First-principles data

Compound & Theory & Remark & Eb of the adatom relative to the free atom (negative = bound) [eV] \\
\hline
a single Ru adatom on Ta(110) with Mg in a quarter of its top layer & RPBE & the same calculation in r2SCAN+rVV10 missed its lab check on metal adatoms; the adatom is metastable, as it's lower once it enters or rearranges the surface; the added element's arrangement is assumed & -6.462 \\
a single Al adatom on Pt(111) under 1.5% of biaxial compression & r²SCAN+rVV10 & this method missed its lab check on metal adatoms; the program warned about an electronic state & -5.215 \\
a single Mo adatom on two layers of pseudomorphic Mo on Ru(0001) & PBEsol & the same calculation in r2SCAN+rVV10 missed its lab check on metal adatoms; the adatom is partly embedded, or the surface buckles under it; the added element's arrangement is assumed & -5.615 \\
isolated Pt adatom on H-terminated Si(100)-(2×1) (one H per dimer atom) & HSE06+D3(BJ)//r²SCAN+rVV10 & the same calculation in r2SCAN+rVV10 missed its lab check on metal adatoms; the adatom is metastable, as it's lower once it enters or rearranges the surface & -4.691 \\
a single O adatom on bare InP(110) & rev-vdW-DF2 & not checked against measurements & -4.888 \\
Ta adatom on Pd(111) & RPBE & the same calculation in r2SCAN+rVV10 missed its lab check on metal adatoms; the program warned about an electronic state; the slab's magnetism may be an artefact & -6.661 \\
single tungsten adatom on Cu(111) whose surface layer is a quarter Mg & r²SCAN+rVV10 & this method missed its lab check on metal adatoms; functionals disagree on its spin; the added element's arrangement is assumed & -3.625 \\
a single W adatom on two layers of pseudomorphic Nb on Mo(110) & RPBE & the same calculation in r2SCAN+rVV10 missed its lab check on metal adatoms; the added element's arrangement is assumed & -5.085 \\
P adatom on bare WC(0001), W-terminated & r²SCAN+rVV10 & not checked against measurements & -5.789 \\
single Mo adatom on 1.5% biaxially tensile-strained Au(111) & PBEsol & the same calculation in r2SCAN+rVV10 missed its lab check on metal adatoms & -2.991 \\
Pt adatom on V(110) & r²SCAN+rVV10 & this method missed its lab check on metal adatoms; the slab's magnetism may be an artefact & -7.153 \\
a single Hf adatom on Ir(100) & PBEsol & the same calculation in r2SCAN+rVV10 missed its lab check on metal adatoms & -9.339 \\
a single Ag adatom on W(110) under 1.5% of biaxial compression & RPBE & the same calculation in r2SCAN+rVV10 missed its lab check on metal adatoms & -2.306 \\
one adsorbed Sb atom on the bare (100) surface of TiC & r²SCAN+rVV10 & not checked against measurements & -2.711 \\
a single Au adatom on monolayer WS2 & rev-vdW-DF2 & the same calculation in r2SCAN+rVV10 missed its lab check on metal adatoms & -0.825 \\
S adatom on Zn(0001) & r²SCAN+rVV10 & not checked against measurements & -4.005 \\